Simulation summary

According to PBEsol, NiTaP [Pnma] has a DOS near E$_{F}$ (about ±0.4 eV) of 0.348 states/eV per atom.
At the LDA level, RbIO$_{3}$ [Pmn2$_{1}$] (remark: doubtful: it includes the strain energy of another functional's geometry) shows a formation energy from the elements of -1.12 eV/atom.
According to LDA, SrCa3Zn8 [P3m1] has a DOS near E$_{F}$ (about ±0.4 eV) of 0.471 states/eV per atom.
At the r²SCAN+D4 level, a neutral Au-on-La antisite in LaAuS2 [Pmma] (32-atom cell, from the pure elements) (remark: doubtful: it includes the strain energy of another functional's geometry) shows a defect formation enthalpy ΔH$_{f}$ of 8.01 eV.
According to SevenNet-0 (machine-learned potential), Zn$_{2}$Hg$_{2}$CdTe$_{5}$ [R3m] has a compression modulus of 36 GPa.
At the r2SCAN level, Bi$_{2}$RaO$_{6}$ [C2/m] shows an electron effective mass m* of 0.41 m0.
At the LDA level, Li substituting for Au in SrMgAu2Ge2 [C2/m] (1 in 8) (remark: doubtful: it includes the strain energy of another functional's geometry) shows a substitution energy E$_{sub}$ of 0.39 eV.
At the r2SCAN level, a (110)-oriented film of Ir$_{4}$Cr (parent-cubic {210} orientation, thickness of about 8 Å, with replacement of the outermost iridium by cobalt) (remark: doubtful) shows a work function of 4.55 eV.
At the HSE06 level, $\mathrm{v_{Cl}}^{×}$ in ReOCl$_{4}$ [I4] (supercell size: 30 atoms) shows a calculated widest DOS gap near the Fermi level E$_{F}$ of 1.539 eV, a calculated HOMO-LUMO gap of 1.539 eV, a net spin magnetic moment per cell of 6 μ_B and a largest on-site spin moment of 0.752 μ_B.
At the AM05 level, $\mathrm{Te_{Se}}$ in α-BiSeO$_{3}$Cl (1/4 substitution) (remark: doubtful: it includes the strain energy of another functional's geometry) shows a substitution energy E$_{sub}$ of -0.60 eV.
According to SevenNet-l3i5 (machine-learned potential), Al$_{3}$CuY$_{2}$ [P6$_{3}$/mmc] has a formation energy from the elements of -0.49 eV/atom.
According to optB86b-vdW, $\mathrm{v_{Ag}}^{×}$ in AgNi$_{2}$Te$_{3}$ [P$\bar{3}$m1] (supercell size: 36 atoms) has a DOS near E$_{F}$ (about ±0.4 eV) of 0.420 states/eV per atom.
At the rev-vdW-DF2 level, $\mathrm{v_{Mo}}^{×}$ (next to 6 Se) in Mo$_{2}$W$_{2}$SSe$_{7}$ [P3m1] (36-atom supercell, referenced to the pure elements) shows a defect formation enthalpy ΔH$_{f}$ of 5.18 eV.
According to HSE06, $\mathrm{Ag_{Mg}}$ in SnAu$_{3}$La$_{3}$Mg$_{2}$ [Amm2] (1/8 substitution) (remark: doubtful: it includes the strain energy of another functional's geometry) has a substitution energy E$_{sub}$ of 0.45 eV.
According to N12-SX, the SnCu$_{2}$S$_{2}$Se(110) surface [Cmc2$_{1}$] (17.3 Å thick) has an ionization energy of 5.18 eV.
According to PBEsol, the BiAuSr(110) surface [F$\bar{4}$3m] (5.0 Å thick) has an ionization energy of 2.89 eV.
According to HISS, the AuScBaS$_{3}$(010) surface [P2$_{1}$/m] (3.9 Å thick) has an ionization energy of 6.22 eV.
According to HSE06, the ZnRh$_{2}$Mg$_{2}$(100) surface [P4/mbm] (12.9 Å thick) has a calculated band gap of 0.00 eV.
According to PET-OMat-S (machine-learned potential), InPtSr [P2$_{1}$3] has a shear modulus (VRH average) of 12.50 GPa, a polycrystalline Young's modulus (Hill) of 34.43 GPa, a C11 of 63.67 GPa, a C12 of 38.20 GPa, a C44 of 12.35 GPa and a ν$_{VRH}$ of 0.377.
According to LDA, the Pt$_{2}$FeTi(100) surface [I4/mmm] (7.7 Å thick) (remark: doubtful: it includes the strain energy of another functional's geometry) has a γ$_{surf}$ of 2.91 J/m^2.
At the PBEsol level, $\mathrm{v_{N}}^{×}$ (next to 2 Al and 2 In) in Al$_{3}$In$_{2}$N$_{5}$ [C2] (30-atom supercell, referenced to the pure elements) shows a defect formation enthalpy ΔH$_{f}$ of 3.31 eV.
According to HISS, the GaRh$_{2}$V(100) surface [I4/mmm] (5.9 Å thick) has a DOS near E$_{F}$ (about ±0.2 eV) of 0.271 states/eV per atom, a spin polarization near E$_{F}$ of 15.13 % and a largest on-site spin moment of 2.368 μ_B.
At the PBEsol level, the Sn$_{6}$Cu$_{5}$Co(11$\bar{2}$0) surface [R$\bar{3}$] (10.6 Å thick) shows a γ$_{surf}$ of 1.09 J/m^2.
At the DD-PBE0 level, a neutral At interstitial in AlSeAt [C2/m] (36-atom cell) (remark: doubtful) shows a calculated widest DOS gap near the Fermi level E$_{F}$ of 1.353 eV and a calculated HOMO-LUMO gap of 1.353 eV.